Compound; System; Functional; Remark; Result
antipolar Pbca-ZrO2 with 1.56% O-site vacancies that are not charge-compensated; clamped to the polar phase's (001) plane at -2% biaxial strain, in its own lowest orientation, Zr32O63 cell; r2SCAN+rVV10; -; "effective coordination of Zr atoms 6.7; mean bond length around Zr 2.149 angstrom; effective coordination of O atoms 3.4; mean bond length around O 2.147 angstrom"
8-formula-unit perovskite SrZrO3 cell containing 1 Y and 1 Nb in place of Zr atoms; lowest arrangement found, stress-free, space group P-1; r2SCAN+rVV10; not checked against measurements; "Zr-site ECoN 6; greatest distance of any Zr atom from its ideal site 0.00 angstrom; mean bond distance around Nb 2.002 angstrom; shortest Nb–ligand distance 1.957 angstrom; Nb-site ECoN 5.9; greatest distance of any Nb atom from its ideal site 0.00 angstrom"